With r2SCAN, we obtain for CdPb₂S₄Sn (P4mm, #99) (+1% isotropic strain within the (001) plane) an E_strain of 1.846 meV per atom and an avg. in-plane stress (+ = tension) of 1.282 GPa.

With r2SCAN, we obtain for GeP₄Pd₂Si₅ (P1, #1) (uniaxial strain ∥ [010]: -1.5%) an E_strain of 2.294 meV per atom and a uniaxial stress σ (positive in tension) of -2.819 GPa.

With PET-OMat-S (machine-learned potential), we obtain for MnN (I4/mmm) (+1% biaxial strain in the (001) plane) an E_strain of 1.746 meV per atom and an avg. in-plane stress (+ = tension) of 2.645 GPa.

Calculations on C8H8OS2 (P-1) (+1% biaxial strain in the (001) plane) with rVV10 yield an E_strain of 0.082 meV per atom and an avg. in-plane stress (+ = tension) of 0.258 GPa.